{"compound": "Ag3Pd(11-20) surface", "space_group": "P-6m2, No. 187", "system": "t_film = 5.6 Å", "method": "r²SCAN", "mean distance to the nearest neighbour [Å]": 2.746, "distance between the film's outermost nuclei [Å]": 4.146, "shortest distance between two atoms [Å]": 2.704}
{"compound": "Hg3MgS3Se", "space_group": "Pm, No. 6", "method": "PBEsol", "volume [Å³ per atom]": 25.6}
{"compound": "Au2In3Sb", "space_group": "R3m, No. 160", "system": "zinc substituting for indium (site 1 of 3), 1 in every 12 substituted", "method": "PBEsol", "substitution energy [eV]": 0.23}
{"compound": "Al3Ni(11-20) surface", "space_group": "R-3m, No. 166", "system": "t_film = 4.3 Å", "method": "PBE", "surface energy [J/m²]": 1.29}
{"compound": "AlAs2Ga2Sb(11-20) surface", "space_group": "P3m1, No. 156", "system": "t_film = 4.2 Å", "method": "optB88-vdW", "ionization energy [eV]": 5.21}
{"compound": "AlIn3P4", "space_group": "P-43m, No. 215", "system": "neutral indium-on-phosphorus antisite defect, calculated in a cell of 32 atoms", "method": "PBE", "remark": "doubtful: the moment doesn't fit the electron count, so bands are partly filled on this k-mesh", "net spin moment of the cell [μB]": 0.892, "largest spin moment on one atom [μB]": 0.061}
{"compound": "AlPd2(010) surface", "space_group": "Pnma, No. 62", "system": "t_film = 6.2 Å", "method": "PBE", "surface energy [J/m²]": 1.56}
{"compound": "CHf4N3(11-20) surface", "space_group": "R-3m, No. 166", "system": "t_film = 8.0 Å", "method": "revPBE", "remark": "doubtful: it includes the strain energy of another functional's geometry", "surface energy [J/m²]": 2.91}
{"compound": "AlSb", "space_group": "F-43m", "system": "neutral Sb-on-Al antisite, 32-atom cell, Sb-rich", "method": "PBE", "formation energy [eV]": 1.33}
{"compound": "Cu6IrRh", "space_group": "P-6m2, No. 187", "method": "PBE", "density of states within about 0.4 eV of the Fermi level [states/eV per atom]": 0.821}
{"compound": "RbInS2", "space_group": "I-42d", "system": "(110) surface, 7.8 Å film", "method": "HSE06@PBE", "calculated band gap [eV]": 3.10}
{"compound": "In2SSe", "space_group": "R3m, No. 160", "system": "neutral indium vacancy defect (next to 1 In and 3 Se), calculated in a cell of 28 atoms", "method": "PBE+D3(BJ)", "mean outward shift of the defect site's first shell of neighbours [Å]": -0.796, "largest shift of a host atom [Å]": 1.232}